{"formula": "Si(100)-(2×1), with one NH2 and one H on each dimer, and every NH2 on the same side of the row", "case": "O atom (in CO2; bonded to C, and to Si of the surface) of reacted CO2 (inserted into a surface Si-Si bond), coverage 0.85 per nm²", "xc": "r²SCAN+rVV10", "remark": "other products may be lower", "O–C bond length [Å]": 1.35, "distance from adsorbate O to the bonded surface Si atom [Å]": 1.69, "height h above the top non-H atom of the adsorbate-free slab [Å]": -0.4}